First-principles data

| formula | space group | theory | E − E(Amm2) [meV atom⁻¹] |
|---|---|---|---|
| Ca₂BiTaO₆ | Fm3̄m, cubic | MACE-MPA-0 (machine-learned potential) | 201.9 |
| SnGe | P6₃mc, hexagonal | GFN1-xTB (tight binding) | 223.3 |